Calculated properties

At the PBEsol+DMFT level, orthorhombic TiAgGa (space group Amm2, orthorhombic) (with the lattice vectors of ScAgGa) shows a largest local d moment surviving at long times in the paramagnet of 0.522 μ_B, an instantaneous d-shell moment (maximum over sites) of 1.756 μ_B and a quasiparticle mass enhancement 1/Z of 1.462.
According to r²SCAN+D3(BJ), rhombohedral Pt5Ag3 (space group R-3m, rhombohedral) (with the lattice vectors of Pt5Pd3) has a near-Fermi-level density of states (DOS, window half-width ≈ 0.2 eV) of 0.624 states/eV per atom.
At the r2SCAN level, B4 MgSe (+2.25% uniaxial strain parallel to [1-100]) shows a theoretical minimum direct band gap of 3.271 eV. Experimentally, unstrained MgSe (zinc blende, F-43m) has a band gap of 4.05 eV (300 K).
At the r2SCAN level, chalcopyrite CdSiAs2 (sheared by +4.5% between the [110] and [001] axes) (remark: without LO-TO splitting) shows a highest Γ-point phonon frequency of 389 1/cm.
At the HSE06 level, tetragonal Y3RuNi2 (space group P4/mmm, tetragonal) shows an average volume per atom of 19 A^3/atom.
At the TASK level, triclinic GaPOS3 (space group P1, triclinic) shows a m_e* of 0.86 m₀.
At the MACE-MPA-0 (machine-learned potential) level, hexagonal YLiO2 (space group P6_3/mmc, hexagonal) shows a G_VRH of 23.00 GPa, a Young's modulus (Voigt–Reuss–Hill average) of 63.72 GPa, an elastic modulus C11 of 168.0 GPa, an elastic modulus C12 of 50.94 GPa, an elastic modulus C13 of 44.82 GPa and an elastic modulus C33 of 218.2 GPa.
According to PBEsol, cubic Sc4P3Se (space group Pm-3m, cubic) has a ΔE_f of -1.6 eV per atom.